First-principles data

| Crystal | Symmetry | System | Method | Remark | Result |
|---|---|---|---|---|---|
| (010)-oriented MoTaN surface | Cm | 5.9 Å film | r²SCAN+D3(BJ) | doubtful: the cells may differ in a second way, such as a distortion that only some of them made, so their differences needn't come from the stated change | surface energy 3.14 J/m2 |
| La6RuSn2 | P-62m | - | r²SCAN+SOC | - | density of states within about 0.2 eV of the Fermi level 1.068 states/eV per atom |
| WZnO4 | P2/c | substitutional Ga impurity at the W site, 1 in 4 | HSE06 | doubtful: it includes the strain energy of another functional's geometry | substitution energy 8.27 eV |
| tetragonal PdF2 | - | - | GGA-PBEsol | - | calculated band gap 0.00 eV |